DFT results

r2SCAN+rVV10 run on Si(001)-(2×1) surface terminated with hydrogen except at the reaction site, band of the antisymmetric Ge-H stretch of GeH3 bonded to Ge (4 modes per cell) at the reacting site after the step Ge2H6(g) → GeH3* + GeH3* (at the two atoms of one dimer (bare Ge and bare Ge)), A_cell = 2.4 nm² (remark: the product may have lower forms) finished: avg. bond length (stretching bonds) = 1.529 Å, Cartesian force constant of the bonded pair projected onto the bond axis = 15.7 eV/Å²
GGA-PBEsol run on alpha-cristobalite SiO2 (101) surface carrying 4.9 × 10¹⁴ single silanols/cm², band of the O-H stretch of OH bonded to Hf (the 2nd highest in wavenumber of 3 such; one mode per cell) at the reacting site before the step Hf-O-H* + HfCl4 → Hf-O-HfCl3* + HCl (earlier: HfCl4 binds at O-H and loses Cl as HCl, then H2O replaces the grafted group's Cl with OH, releasing HCl (three times)), A_cell = 1.6 nm² finished: avg. bond length (stretching bonds) = 0.969 Å
GGA-PBEsol run on β-Si3N4(0001) with 6.0 NH2 and 6.0 NH per nm², band of the Si-N stretch of NH2 bonded to Si (mixed with the motion of the slab's own bonds; 2 modes per cell) at the reacting site before the step N-H* + SiMe2(NMe2)2 → N-SiMe2(NMe2)* + HNMe2, 1.5 nm² cell finished: avg. bond length (stretching bonds) = 1.732 Å
r2SCAN+rVV10 run on hydroxylated m-HfO2(-111) with 2.3 terminal and 2.3 bridging OH groups per nm², band of the O-C stretch of C bonded to Mo and O (the higher in wavenumber of 2 such; one mode per cell) at the reacting site after the step Mo(CO)6 → Mo(CO)5* + CO, A_cell = 1.3 nm² (remark: the product may have lower forms) finished: avg. bond length (stretching bonds) = 1.164 Å, Cartesian force constant of the bonded pair projected onto the bond axis = 88.0 eV/Å²